Simulation summary

When Os3P3Te2Se (space group P21/c) is calculated with r2SCAN+rVV10, the shear modulus is 115 GPa and the Young's modulus is 281 GPa.
We ran r²SCAN on BaNi2Ge (space group P63/mmc) and found that its shear modulus is 29 GPa and its Young's modulus is 76 GPa.